* Ba3PbSe4 in Pm-3m, (210)-oriented surface: r²SCAN+rVV10 surface energy σ 0.6 J m⁻²